Computed values

Compound & Symmetry & Method & Calculated band-gap energy [eV] \\
\hline
GaSCl & P21/m & HSE06+D3 & 4.01 \\